When a zero-bias junction of FE Hf₀.₅Zr₀.₅O₂(001) (Pca2_1) with Zr-terminated ZrN(111) on both sides (8 cation planes thick, ordered alloy, rock-salt ZrN strained to fit the film, abrupt single-domain model, polarization counted from cubic fluorite, at the interface that the polarization points away from) is calculated with r2SCAN+rVV10 (remark: not checked against measurements; the electrode is strained by up to 6.7%), the areal density of Zr(film)–Zr(electrode) contacts is 11.4 per nm², the min. Zr–Zr contact length, film to electrode is 3.08 angstrom and the average Zr(film)–Zr(electrode) contact distance is 3.49 angstrom.